Calculated properties

adsorbed layer of CH3O on Si-terminated Mo5Si3(110), supercell area of 1.01 nm²
functional: RPBE//rev-vdW-DF2
remark: not checked against measurements; the surface itself rearranges; may be far too high, as forms that rebuild the surface were set aside
mean formation energy per adsorbate at 12.9 per nm², referenced to CH4(g), H2O(g) and H2(g): 1.99 eV

an adlayer of NH on Ni-terminated δ-Ni2Si(100) (axes b < a < c), 1.05 nm² cell
functional: RPBE//rev-vdW-DF2
remark: not checked against measurements
average formation energy per adsorbate at a coverage of 1.0 nm⁻², relative to gas-phase NH3 and H2: 0.51 eV
average formation energy per adsorbate at a coverage of 3.8 nm⁻², relative to gas-phase NH3 and H2: 0.62 eV
average formation energy per adsorbate at a coverage of 5.7 nm⁻², relative to gas-phase NH3 and H2: 0.71 eV
average formation energy per adsorbate at a coverage of 7.6 nm⁻², relative to gas-phase NH3 and H2: 0.78 eV

layer of Al adatoms on the (111) surface of Rh, supercell area of 1.01 nm²
functional: RPBE//rev-vdW-DF2
remark: not checked against measurements; lies above a mixture of thinner and denser layers in rev-vdW-DF2
average formation energy per adsorbate with respect to solid Al, 4.0 adsorbates/nm²: -0.91 eV
average formation energy per adsorbate with respect to solid Al, 6.0 adsorbates/nm²: -0.99 eV

layer of Cl adatoms on the (111) surface of Mo, supercell area of 1.2 nm²
functional: rev-vdW-DF2
average formation energy per adsorbate with respect to Cl2 gas, 0.8 adsorbates/nm²: -2.99 eV
average formation energy per adsorbate with respect to Cl2 gas, 3.3 adsorbates/nm²: -3.07 eV
average formation energy per adsorbate with respect to Cl2 gas, 5.8 adsorbates/nm²: -3.10 eV
average formation energy per adsorbate with respect to Cl2 gas, 6.7 adsorbates/nm²: -3.04 eV
average formation energy per adsorbate with respect to Cl2 gas, 7.5 adsorbates/nm²: -2.93 eV
average formation energy per adsorbate with respect to Cl2 gas, 9.2 adsorbates/nm²: -2.66 eV

atomic tantalum adsorbed as a layer on Si-terminated TaSi2(10-12), supercell area of 1.53 nm²
functional: optB88-vdW//rev-vdW-DF2
remark: not checked against measurements
average formation energy per adsorbate with respect to solid Ta, 0.7 adsorbates/nm²: 0.95 eV

layer of B adatoms on the (0001) surface of Co, supercell area of 0.85 nm²
functional: RPBE//rev-vdW-DF2
remark: not checked against measurements; lies above a mixture of thinner and denser layers in rev-vdW-DF2
average formation energy per adsorbate at a coverage of 4.7 nm⁻², relative to gas-phase BH3 and H2: -0.58 eV
average formation energy per adsorbate at a coverage of 7.1 nm⁻², relative to gas-phase BH3 and H2: -0.75 eV

an adlayer of atomic Br on Si/Ti-terminated C54-TiSi2(131) (axes a < b < c), 1.11 nm² cell
functional: optB88-vdW//rev-vdW-DF2
remark: not checked against measurements; the surface itself rearranges
average formation energy per adsorbate with respect to Br2 gas, 10.9 adsorbates/nm²: -1.38 eV

an adlayer of HCOO on Ir(111), 1.03 nm² cell
functional: RPBE//rev-vdW-DF2
mean formation energy per adsorbate at 8.7 per nm², referenced to H2O(g), CH4(g) and H2(g): 2.54 eV
mean formation energy per adsorbate at 9.7 per nm², referenced to H2O(g), CH4(g) and H2(g): 2.83 eV

atomic Si overlayer on the Al-terminated (001) plane of theta-phase CuAl2, supercell area of 1.46 nm²
functional: RPBE//rev-vdW-DF2
remark: not checked against measurements
average formation energy per adsorbate at a coverage of 0.7 nm⁻², relative to gas-phase SiH4 and H2: -0.34 eV
average formation energy per adsorbate at a coverage of 2.7 nm⁻², relative to gas-phase SiH4 and H2: -0.23 eV
average formation energy per adsorbate at a coverage of 5.5 nm⁻², relative to gas-phase SiH4 and H2: -0.03 eV
average formation energy per adsorbate at a coverage of 8.2 nm⁻², relative to gas-phase SiH4 and H2: 0.10 eV
average formation energy per adsorbate at a coverage of 13.7 nm⁻², relative to gas-phase SiH4 and H2: 0.22 eV
average formation energy per adsorbate at a coverage of 19.2 nm⁻², relative to gas-phase SiH4 and H2: 0.35 eV

layer of O adatoms on the N-terminated ε-TaN(10-11) surface, supercell area of 1.12 nm²
functional: RPBE//rev-vdW-DF2
remark: not checked against measurements; the surface itself rearranges; lies above a mixture of thinner and denser layers in rev-vdW-DF2
average formation energy per adsorbate with respect to O2 gas, 14.3 adsorbates/nm²: -2.59 eV

NH2 overlayer on the Si-terminated (011) face of PtSi (b < a < c axis setting), supercell area of 1.58 nm²
functional: r2SCAN+rVV10//rev-vdW-DF2
remark: not checked against measurements; lies above a mixture of thinner and denser layers in rev-vdW-DF2
average formation energy per adsorbate at a coverage of 5.7 nm⁻², relative to gas-phase NH3 and H2: -1.19 eV
average formation energy per adsorbate at a coverage of 6.3 nm⁻², relative to gas-phase NH3 and H2: -1.07 eV

adsorbed layer of CH3O on Si-terminated CoSi2(111), supercell area of 1.12 nm²
functional: RPBE//rev-vdW-DF2
remark: not checked against measurements; lies above a mixture of thinner and denser layers in rev-vdW-DF2
mean formation energy per adsorbate at 3.6 per nm², referenced to CH4(g), H2O(g) and H2(g): 0.86 eV
mean formation energy per adsorbate at 5.4 per nm², referenced to CH4(g), H2O(g) and H2(g): 0.85 eV